First-principles data

Task: estimate the LDA result for a two-dimensional crystal of ordered In0.5Ga0.5S0.5Se0.5 in No. 160 (2 ML) (remark: doubtful).
Answer: ionisation energy 5.92 eV

Q: What does WC give for a two-dimensional crystal of ordered GeSe0.75S0.25?
A: The ionisation energy is 4.46 eV.

Q: What does PBE give for the (100) surface of HfSiSe in P4/nmm (7.1 Å film)?
A: The ionisation energy is 4.89 eV.

Q: What does HSE06@PBE give for the (11-20) surface of PbSnSSe in R3m (6.4 Å film)?
A: The ionisation energy is 4.68 eV.